Computed values

At the LAK on r2SCAN geometries level, an O atom (bonded to 2 In and 1 Ga; to 3 In and 1 Ga without the defect; 3.42 Å from the defect) at interstitial H (charge -1; as a hydroxyl; nearest metals Zn at 2.4 Å, Ga at 2.6 Å, In at 2.7 Å, In at 2.8 Å and Ga at 3.0 Å) in a-InGaZnO (In:Ga:Zn = 2:3:1) (remark: such values missed their lab check; a learned potential made the glass; it may ionize in a larger cell; metals trap two of the electrons, and in HSE06 such forms are almost never as stable as charge +1) shows a quadrupole coupling C_Q of ¹⁷O of 2.88 MHz.

At the DD-PBE0 on HSE06 geometries level, the S–H complex (S_O–H_i) in alpha-quartz silica in P3221 (charge 0, spin 1/2, about C1 symmetry, nucleus: O with 2 Si at 1.61 Å, 2.57 Å from the atom with the most spin) (remark: this charge is never the stable one) shows an isotropic ¹⁷O hyperfine coupling a of -7.61 MHz, an axial ¹⁷O hyperfine coupling b (A∥ = a + 2b) of -3.21 MHz, a quadrupole coupling eQVzz/h of ¹⁷O of -5.65 MHz and a net spin on the atom (in its Voronoi cell) of 0.017 electrons.

At the r2SCAN+rVV10 level, a T-phase (P4mm) KNbO3 (001) layer between two grounded Ir (001) contacts (16 cation planes thick, ending in NbO2 below and KO above, fcc Ir strained to fit the film, abrupt single-domain model, polarized toward the top interface, reached by spontaneous reversal from the opposite polarity, planes counted from the interface that the polarization points away from) (remark: not checked against measurements) shows a mean cation Bader charge in cation plane 7 of 2.85 e, a mean cation Bader charge in cation plane 8 of 0.83 e, a mean cation Bader charge in cation plane 9 of 2.85 e, a mean cation Bader charge in cation plane 10 of 0.83 e, a mean cation Bader charge in cation plane 11 of 2.85 e and a mean cation Bader charge in cation plane 12 of 0.83 e.

At the rev-vdW-DF2 level, cyclo[C(CC)CHCHCHCH] on O-covered Mo(110), θ(O) = 10.7 nm⁻² (1.12 nm² cell) (remark: the layer rearranges into a higher form than its reference, and a lower one may exist; the layer has a lower arrangement that the search missed) shows a shortest bond from adsorbate C to surface Mo of 2.09 Å and a longest C-C bond length within the adsorbate of 1.46 Å.

At the CCSD(T)//ωB97X-D3(BJ) level, the gas-phase dissociative electron attachment e⁻ + SiMe3(OAc) → SiMe3⁻ + OAc (remark: not checked against measurements) shows a thermochemical threshold energy at 0 K of 4.44 eV.

At the r2SCAN+rVV10//rev-vdW-DF2 level, the reaction Si3H8* → SiH3SiH2* + SiH3* on Co/Si-terminated CoSi(100) precovered with 2.6 acac per nm² (1.56 nm² cell, acac: acetylacetonate) (remark: not checked against measurements; an adsorbate has partly split; it may split as it lands; the slab's lower magnetic state isn't used) shows a reaction energy (each species adsorbed separately) of 0.39 eV.

At the r2SCAN level, diffusion of the pair of substitutional Ge and a vacancy on Si sites along the (114)[1-10] symmetric tilt grain boundary in C11b WSi2 (remark: not checked against measurements; may be too low, as the bulk's cell is small) shows a migration barrier in the easiest direction minus the bulk's, plus the segregation energy of -1.45 eV.

At the HSE06 level, H at an interstitial site (H_i) in theta-aluminum oxide in C2/m (net spin 1 μB at charge 0 and 0 μB at charge -1) (remark: one charge is never the lowest (negative U); such values missed their lab check) shows an emission width at 0 K (hole capture at charge -1) of 0.87 eV.

At the PBEsol on r2SCAN geometries level, interstitial Si in amorphous Ni50Zr50 (relaxed from the largest voids, mean over sites) (remark: the same calculation in r2SCAN missed its lab check; a learned potential made the glass; single hops understate the barrier to diffusion) shows a barrier of the easiest single hop of 0.77 eV.

At the rev-vdW-DF2 level, splitting of Ir(CH2CHCH2)3* into Ir(CH2CHCH2)2* and CH2CHCH2* on the (111) face of iridium with preadsorbed oxygen at 7.4 × 10¹⁴ cm⁻² (1.61 nm² cell) (remark: this method missed its lab check on clean surfaces' barriers; any barrier to entering the layer is left out) shows an energy of the transition state relative to the gas-phase reactant of -0.99 eV.

In experiments on GaAs (F-43m), the defect level above the valence band is 0.238 eV (for Ag, acceptor, second of two levels). According to r2SCAN, Ag on Ga's site in zinc-blende GaAs in F-43m (in its lowest form at each charge) has a transition level above valence band (-1/-2) of 0.45 eV, a pressure coefficient of the transition level's height above the valence band (-1/-2) of 10 meV/GPa and a pressure coefficient of the transition level's depth below the conduction band (-1/-2) of 101 meV/GPa.

At the RPBE-D3//r2SCAN+rVV10 level, pyridine adsorbed on bare tetragonal SrTiO3(001), SrO-ended (coverage 0.83 per nm², intact) (remark: the real surface's reconstruction is left out) shows an adsorption energy (negative if bound) of -0.66 eV.

According to a mean-field microkinetic model on optB88-vdW//rev-vdW-DF2 (worse than guessing on published processes), thermal ALD of MoSi2 on Mo/Si-terminated tetragonal MoSi2(110) from Mo(N(CH3)2)4, then Si2H6 (doses: 10 Pa for 2 s then 100 Pa for 10 s, with 5 s purges) (remark: this model missed its lab check; growth from the precursor alone may be false; the model has no sink for the precursor's carbon, so any that stays limits growth; saturation is unsure, as dense layers rebuild the surface; no growth of MoSi2, with solid SiC favoured; that may be false, as this functional puts deposition too far uphill) has a net Mo growth per cycle (100 °C) of 0.00 atoms/nm² and a net Si growth per cycle (100 °C) of 0.00 atoms/nm².

At the HSE06 on r2SCAN+rVV10 geometries level, a van der Waals heterostructure of monolayer PtS2 on polar monolayer Ga2Te3 (α-In2Se3 structure) (2×2 on √3×√3 cells, rotated by 30°, the polar layer strained to fit, the polar layer's dipole towards PtS2, which lies on its fourfold side) (remark: not checked against measurements) shows a calculated band gap of 0.4 eV.

At the HSE06 level, W at an interstitial site (W_i) in magnesium aluminate spinel in Fd-3m shows a distance from the W atom to its nearest neighbour, O (charge +4) of 1.95 Å, a distance from the W atom to its nearest neighbour, O (charge +3) of 2.05 Å, a distance from the W atom to its nearest neighbour, O (charge +2) of 2.10 Å, a distance from the W atom to its nearest neighbour, O (charge +1) of 1.82 Å, a distance from the W atom to its nearest neighbour, O (charge 0) of 1.82 Å and a distance from the W atom to its nearest neighbour, O (charge -1) of 1.89 Å.

According to HSE06 on r2SCAN geometries, an O atom (bonded to 2 In, 1 Ga and 1 Zn; 3.13 Å from the defect) at an O vacancy holding two H (charge +2; as one H on metal and a hydroxyl; the missing O was bonded to 2 Ga and 1 Zn; nearest metals Ga at 1.8 Å, Zn at 1.9 Å, Ga at 2.8 Å, Ga at 3.2 Å and In at 3.5 Å) in a-InGaZnO (In:Ga:Zn = 10:1:1) (remark: such values missed their lab check; a learned potential made the glass) has a quadrupole coupling C_Q of ¹⁷O of 3.76 MHz.